DFT results

monoclinic ZrO₂, complex of chlorine on the oxygen site and gallium on the zirconium site (Cl_O–Ga_Zr), charge -2, on the O site with 3 Zr at 2.05 to 2.16 Å, atom: Zr with 6 O at 2.10 to 2.30 Å, 1 Ga at 2.87 Å and 1 Cl at 2.88 Å, 2.1 Å from the defect by r2SCAN => Zr Bader charge q (ground state) 2.54 e, Zr Bader charge variation ΔQ with respect to the perfect lattice -0.13 e